Within PBE, Sr_K in bcc K (1 in 32) is found to have a substitutional energy of 0.4 eV.

Within PBEsol, Nb substituting for Ti in TiAl2 (Cmmm) (1 in 12) is found to have a substitutional energy of 0.2 eV.

Within MACE-MPA-0 (machine-learned potential), Na_Hf in rhombohedral TiHfBN (R3m) (1 in 7) is found to have a substitutional energy of 4.7 eV.

Pb_Au (site 1 of 2) in orthorhombic Au3AgCs4O4 (Fmm2) (1 in 9) was studied in PBE (remark: doubtful: it includes the strain energy of another functional's geometry), where its substitutional energy equals 0.8 eV.

Within r2SCAN, In substituting for Si (site 5 of 5) in SiSn (Cm) (1 in 15) (remark: doubtful) is found to have a substitutional energy of 0.2 eV.

Within PBEsol, In substituting for Li in LiBa3N (P63/mmc) (1 in 6) is found to have a substitutional energy of -0.9 eV.

Within PBEsol, Ga_Si in zinc-blende Si0.5Ge0.5 (1 in 16) is found to have a substitutional energy of 0.2 eV.

P_Se (site 2 of 2) in hexagonal AlSe (P-6m2) (1 in 16) was studied in r2SCAN+rVV10 (remark: doubtful: it includes the strain energy of another functional's geometry), where its substitutional energy equals 1.7 eV.